DFT results

crystal; space group; theory; f-electron excitation energy to the unoccupied bands in the Hubbard-I approximation [eV]
Heusler UAu2In; -; PBEsol; 0.1
UAs2 (uranium diarsenide); P4/nmm; PBEsol; 3.5